Simulation summary

ωB97X-D3(BJ) predicts that gaseous SbCl2(OiPr)⁺ (doublet, cation of: dichloro(isopropoxo)antimony) (remark: the ion is at best metastable) has a maximum Hirshfeld spin population on a single Cl atom of 0.02 and a Hirshfeld fragment spin of the propan-2-olato ligand of 0.96.